According to RPBE, an isolated Mo adatom on 2 ML of pseudomorphic Co on Rh(111) (remark: not checked against measurements; it's partly embedded in the top layer; functionals disagree on its spin; the added element's arrangement is assumed) has a hopping diffusion barrier E_hop along the lowest-barrier direction of 0.582 eV and an activation energy for adatom exchange with a surface atom of 0.490 eV. According to r²SCAN+rVV10, a single N adatom on monolayer 1T-ZrS2 (remark: this method missed its lab check on barriers; the adatom is metastable, as it's lower once it enters or rearranges the surface; it may sink or react before it hops; may depend on the cell and k-mesh) has a hopping diffusion barrier E_hop along the lowest-barrier direction of 1.266 eV. According to r²SCAN+rVV10, one adsorbed Cr atom on an Os(0001) substrate (remark: this method missed its lab check on barriers; functionals disagree on its spin) has a hopping diffusion barrier E_hop along the lowest-barrier direction of 0.198 eV. At the r²SCAN+rVV10 level, a single titanium adatom on copper (110) subjected to 3% in-plane biaxial compression (remark: not checked against measurements; the adatom is metastable, as it's lower once it enters or rearranges the surface) shows a hopping diffusion barrier E_hop along the lowest-barrier direction of 0.180 eV, an activation energy for adatom hopping in the second easiest direction of 1.423 eV and an activation energy for adatom exchange with a surface atom of 0.190 eV.